{"compound": "F₆GaTl", "space_group": "Pmmm", "method": "DFT-r2SCAN", "remark": "or more", "hole mass in the heaviest direction [mₑ]": 50}
{"compound": "PbInF7", "space_group": "P-1", "method": "r2SCAN+rVV10", "remark": "or more", "hole mass in the heaviest direction [mₑ]": 50}